Computed values

Within r2SCAN, Ga incorporated on the Si sublattice (GaSi) in zinc blende Ge₀.₅Si₀.₅ (ordered model, charge -1) is found to have a Ga displacement from the ideal lattice site of 0.00 Å.
Ga incorporated on the Zn sublattice (GaZn) in wurtzite zinc(II) oxide (space group P6₃mc) (charge +1) was studied in r2SCAN, where its Ga displacement from the ideal lattice site equals 0.00 Å.
Within r2SCAN, Ga incorporated on the C sublattice (GaC) in 4H-silicon carbide (4H polytype, hexagonal (h) C site, charge -1) is found to have a Ga displacement from the ideal lattice site of 0.00 Å.
Within r2SCAN, Ga incorporated on the In sublattice (GaIn) in cubic indium sesquioxide (S6-symmetric In site, charge +2) is found to have a Ga displacement from the ideal lattice site of 0.33 Å.
Within r2SCAN, Ga incorporated on the B sublattice (GaB) in cubic boron arsenide (neutral) is found to have a Ga displacement from the ideal lattice site of 0.00 Å.